{"compound": "MgS₂O₇", "space_group": "P1̄, #2", "method": "r²SCAN+rVV10", "static dielectric constant ε0": 4.4}
{"compound": "nickel palladium telluride (NiPd₂Te₆)", "space_group": "P3̄m1, #164", "method": "r²SCAN+rVV10", "atomic volume [A^3/atom]": 23.9}
{"compound": "SbPoCl", "space_group": "P63mc", "method": "HSE06+D3", "ΔEf [eV per atom]": -0.45}
{"compound": "beta-CdIn₂Se₄", "space_group": "I4̄, #82", "method": "r²SCAN+rVV10", "mh* along the heaviest direction [m_e]": 0.83, "splitting between the top two valence bands at the VBM [eV]": 0.00, "minimum interband spacing to the next-higher band over near-edge electron states [eV]": 1.70, "minimum VB1–VB2 splitting over states near the VBM [eV]": 0.00, "average effective mass of the heavier carrier [m_e]": 0.78}
{"compound": "lanthanum iron platinum oxide (La₂FePtO₆)", "space_group": "C2/m, #12", "method": "r2SCAN", "atomic volume [A^3/atom]": 12.6}
{"compound": "(110)-oriented c-BN surface", "method": "r2SCAN", "IP [eV]": 6.08}
{"compound": "sodium oxide (Na₂O₂)", "space_group": "Cmce, #64", "method": "HSE06", "calculated Eg (direct) [eV]": 4.79}
{"compound": "molybdenum beryllium carbide (MoBe₂C₂)", "space_group": "P6₃/mmc, #194", "method": "r2SCAN", "atomic volume [A^3/atom]": 8.1}